compound & symmetry & case & method & electronic DOS in a window of about ±0.2 eV centered on the Fermi energy [states/eV per atom] \\
\hline
Mg4Sn3 & Immm & (100) surface, 4.9 Å film & DFT-HSE06 & 0.417 \\
Pd4P & I41/a & (110) surface, 3.6 Å film & DFT-HSE06 & 0.416 \\